Simulation summary

We ran DFT (PBEsol) on the (11-1) surface of β-TaON (P21/c) and found that its surface energy per unit area is 1.40 J m⁻².